Simulation summary

Formula  Space group  Case  Functional  Energy relative to the unstrained cell [meV/atom]  Mean in-plane stress, positive in tension [GPa]
Ge2Si  I-4m2, #119  biaxially strained by +2% in the (001) plane, cell otherwise fixed  DFT (PBEsol)  9.025  3.244